First-principles data

At the PBEsol ΔSCF on r2SCAN+rVV10 geometries level, a C atom (in C4H12N2Si; bonded to 3 H and N; one of 3 alike) of the adsorbed product of the step N-SiH(NMe2)2* + H → N-SiH(NMe2)(NMeCH2)* + H2 (earlier: SiH(NMe2)3 binds at N-H and loses NMe2 as HNMe2) on β-Si₃N₄(0001) slab terminated by 6.0 NH₂ and 6.0 NH per square nanometer of surface (adsorption density 0.67 nm⁻²) (remark: not checked against measurements; the product may have lower forms) shows a C 1s core-level shift relative to C bonded to 3 H and N in gas-phase SiH(NMe2)3 of -1.02 eV.